Calculated properties

Ti₂VMn₂Zn₃ [#38], under biaxial strain of +2% in the (001) plane
functional: DFT (PBEsol)
remark: doubtful
net magnetic moment: 0.43 μB/atom